Simulation summary

ordered Rb₀.₅K₀.₅PbP [P3m1] by MGGAC => me* 0.17 mₑ
zirconium trisulphide [Cmcm], uniaxial strain ε = +1.5% along [001] by GFN1-xTB (tight binding) (remark: doubtful: it relaxed to a cell whose proportions differ from the given one's by over 8%) => me* 0.59 mₑ
Mg2PN3 [Cmc21], +1.2% biaxial strain in the (100) plane by GGA-PBEsol => me* 0.38 mₑ
C₄Cl₃CoO₄Si [R3], uniaxially strained by +1.5% along [112̄0], zero transverse strain by vdW-DF-cx (remark: doubtful) => me* 8.18 mₑ
ruthenium tetraoxide [C2/c], P = 1 GPa by SCAN => me* 2.37 mₑ
K2CaZrSe4 [P2/m] by GGA-PBEsol => me* 0.50 mₑ
4H-carborundum [P6₃mc] by GGA-PBEsol => me* 0.35 mₑ [measured: electron mass 0.36 m_e (4H, conductivity)]
K₂TiWN₄ [I4̄] by GGA-PBEsol => me* 0.74 mₑ